Calculated properties

## tetragonal Mo2 Nb1 W3 (space group P4/mmm, no. 123)
PBEsol results
atomic volume: 15.8 Å³ per atom

## tetragonal Cu1 Hf4 Zn1 (space group P4/mmm, no. 123), (110) facet, d<sub>slab</sub> = 4.5 Å
MACE-MPA-0 (machine-learned potential) results
E<sub>surf</sub>: 1.60 J/m²

## orthorhombic ordered Mg<sub>0.5</sub>Cd<sub>0.5</sub>Te (space group Pmn2<sub>1</sub>, no. 31), (110) facet, d<sub>slab</sub> = 11.9 Å
HSE06 results
theoretical energy gap: 2.60 eV

## WCo2Pt (space group I-4m2), (100) surface, 9.1 Å film
HSE06 results
theoretical energy gap: 0.00 eV

## hexagonal Ag2 Au3 In3 (space group P6<sub>3</sub>/mcm, no. 193)
PET-MAD-S 1.6 (machine-learned potential) results
remark: without LO-TO splitting
highest optical phonon frequency at Γ: 162 cm^-1

## monoclinic Bi2 Ge1 Se5 Sn1 (space group Cm, no. 8), (010) facet, d<sub>slab</sub> = 8.7 Å
HISS+SOC results
ionisation energy: 5.11 eV

## rhombohedral Ba1 Cu2 Ni1 (space group R-3m, no. 166), (11-20) facet, d<sub>slab</sub> = 4.2 Å
r2SCAN+rVV10 results
E<sub>surf</sub>: 1.16 J/m²

## hexagonal Al1 C2 Ge1 Nb4 (space group P-6m2, no. 187), neutral Nb-site vacancy (VNb) (site 2 of 2), vs. pure elements, 32 atoms/cell
PBEsol results
formation energy: 4.31 eV

## Ba1 N2 Zr1, (100) surface slab, ≈10 Å thick, Ba → Ca substitution at the outermost Ba sites
PBEsol results
mean nearest-neighbour distance: 2.166 Å
z<sub>max</sub> − z<sub>min</sub> of the atomic positions: 8.180 Å
d<sub>NN</sub> between a substituted site and the rest of the film: 2.277 Å

## tetragonal F1 Mn1 O3 Sr2 (space group P4/nmm, no. 129)
optB88-vdW results
remark: not the ground state
net magnetization: 0.57 Bohr magnetons per atom

## orthorhombic SnO<sub>2</sub> (tin(IV) oxide) (space group Pnma, no. 62), (001) facet, d<sub>slab</sub> = 11.3 Å
r2SCAN results
electron affinity: 6.43 eV
measured: SnO2 (P42/mnm): electron affinity = 4.8 eV

## trigonal Cs1 Fe1 Mo2 O8 (space group P-3m1, no. 164), neutral Mo-site vacancy (VMo), supercell of 36 atoms
LDA results
remark: not the ground state
theoretical largest spacing between adjacent energy levels near the Fermi level: 0.549 eV
theoretical gap between the highest occupied and lowest unoccupied levels: 0.259 eV

## monoclinic ordered GeS<sub>0.5</sub>Te<sub>0.5</sub> (space group P2<sub>1</sub>/m, no. 11), (010) facet, d<sub>slab</sub> = 6.0 Å
r2SCAN results
theoretical energy gap: 0.97 eV

## post-perovskite MgGeO3 (space group Cmcm), P substituting for Mg, 1 in 6
SevenNet-0 (machine-learned potential) results
substitution energy E<sub>sub</sub>: 4.08 eV

## Au1 Ca2 Pd1, (110) surface slab, ≈10 Å thick, Ca → Sc substitution at the outermost Ca sites
MS-B86bl results
work function: 3.32 eV

## cubic Cu1 Mg1 Rh1 Sn1 (space group F-43m, no. 216), (110) facet, d<sub>slab</sub> = 4.4 Å
r2SCAN+SOC results
remark: doubtful
N(E) within ~0.2 eV of E<sub>F</sub>: 0.554 states/eV per atom

## orthorhombic Cs1 Hg1 Se3 Y1 (space group Cmcm, no. 63), (110) facet, d<sub>slab</sub> = 4.1 Å
HSE06 results
electron affinity: 2.70 eV

## Ni4AgAl5 (space group P4/mmm), (110) surface, 4.1 Å film
HSE06 results
work function: 4.72 eV

## tetragonal La1 Ru2 Si2 Y1 (space group P4mm, no. 99)
LDA results
heat of formation: -0.81 eV/atom

## FeSi-type PdAl, (110) facet, d<sub>slab</sub> = 10.3 Å
optB88-vdW results
remark: doubtful: it includes the strain energy of another functional's geometry
E<sub>surf</sub>: 1.75 J/m²

## β-selenious anhydride, substitutional Fe impurity at the Se site (FeSe) (site 2 of 2), substituted fraction x = 1/8
r2SCAN-L results
remark: doubtful: it includes the strain energy of another functional's geometry
substitution energy E<sub>sub</sub>: -0.54 eV

## Zr3Pd2Zn7 (space group C2/m), Y substituting for Zr (15-fold site), 1 in 9
vdW-DF2 results
remark: doubtful: it includes the strain energy of another functional's geometry
substitution energy E<sub>sub</sub>: -0.35 eV

## monoclinic Fr4 Ir1 O4 (space group C2/m, no. 12), neutral Fr-site vacancy (VFr) (6-fold site), supercell of 36 atoms
HSE06 results
remark: not the ground state
theoretical gap between the highest occupied and lowest unoccupied levels: 0.000 eV
largest single-site spin moment (m<sub>max</sub>): 1.378 μB

## LaScCu4 (space group P6/mmm), (10-10) surface, 3.7 Å film
PBEsol results
E<sub>surf</sub>: 1.64 J/m²